AuYO2 [P6_3/mmc, No. 194] by MACE-MPA-0 (machine-learned potential) => average volume per atom 17.1 Å³ per atom
tetragonal BaTiO3 [P4mm], -1.5% biaxial strain in the (001) plane by DFT-HSE06 => theoretical direct gap Eg,dir 3.880 eV [experimental value: unstrained BaTiO3 (tetragonal, P4mm): smallest direct gap = 3.13 eV (single crystal, 298 K, from k^2 extrapolation, optical absorption edge)]
Sc2PbZrO6 [Pmn21] by MACE-MPA-0 (machine-learned potential) => average volume per atom 12.9 Å³ per atom
R-diniobium pentoxide, +1.5% uniaxial strain along [010], other dimensions held by DFT-PBEsol => stress along the uniaxial loading direction (positive for tension) 4.623 GPa
RhMnAs [P-62m, No. 189] by PET-OMat-S (machine-learned potential) => formation energy from the elements -0.33 eV per atom
calcite-type gallium orthoborate [R-3c, No. 167] by DFT-PBEsol (remark: doubtful) => directionally averaged hole effective mass (harmonic mean) 1.374 m_0
α-GeSe [Pnma], -4.5% uniaxial strain along [001] by MS2 => directionally averaged hole effective mass (harmonic mean) 0.245 m_0
ordered BaZr0.5Hf0.5O3 [Fm-3m, No. 225] by DFT-PBE => average volume per atom 15.0 Å³ per atom